r2SCAN predicts that Ni2 Sr1 Zn1 (R3m, rhombohedral) has a colour CIELAB (L*) of 76, a colour CIELAB (a*) of 0.00, a colour CIELAB (b*) of -6 and a colour CIELAB (C*) of 6. r2SCAN predicts that Ag2 Ba2 Pt1 (C2/m, monoclinic) has a colour CIELAB (L*) of 71, a colour CIELAB (a*) of 2, a colour CIELAB (b*) of 3 and a colour CIELAB (C*) of 4. r2SCAN gives Au4 Y1 Zn3 (R3̄m, rhombohedral) a colour CIELAB (L*) of 86, a colour CIELAB (a*) of 6, a colour CIELAB (b*) of 6 and a colour CIELAB (C*) of 8. r2SCAN predicts that H1 Pa1 Rh3 (Pm3̄m, cubic) has a colour CIELAB (L*) of 71, a colour CIELAB (a*) of -2, a colour CIELAB (b*) of -5 and a colour CIELAB (C*) of 5. r2SCAN gives Au4 Ge1 La2 Sn3 (P4̄m2, tetragonal) a colour CIELAB (L*) of 79, a colour CIELAB (a*) of 0.00, a colour CIELAB (b*) of 0.00 and a colour CIELAB (C*) of 1. r2SCAN predicts that S1 Se1 U2 (R3̄m, rhombohedral) has a colour CIELAB (L*) of 75, a colour CIELAB (a*) of 0.00, a colour CIELAB (b*) of 12 and a colour CIELAB (C*) of 12. r2SCAN gives Ca1 Ga1 In1 Mg1 (F4̄3m, cubic) a colour CIELAB (L*) of 91, a colour CIELAB (a*) of -4, a colour CIELAB (b*) of 24 and a colour CIELAB (C*) of 25. r2SCAN predicts that Ca3 Ga1 In12 (P4/mmm, tetragonal) has a colour CIELAB (L*) of 94, a colour CIELAB (a*) of 0.00, a colour CIELAB (b*) of 2 and a colour CIELAB (C*) of 2.